compound & system & method & Si(central)–C(leaving) Wiberg index & IAO charge on the central Si atom [e] & leaving-carbon IAO charge [e] & Wiberg bond index (WBI) for the incipient Si–F bond \\
\hline
first transition state in the aqueous cleavage of the Si-C bond of SiF3-C2H5 (a cluster model of a low-k film, as made or after a plasma) by HF2⁻ & 3 further explicit waters, etchant at 1 mol/L, associative path; at this point: Si-F forms & ωB97M-V/SMD//B3LYP-D4 & 0.81 & 1.97 & -0.74 & 0.16 \\